Computed values

Compound  Space group  Functional  Computed gap of one spin [eV]
Cs2BaZn3F12  R-3m  DFT-HSE06  8.19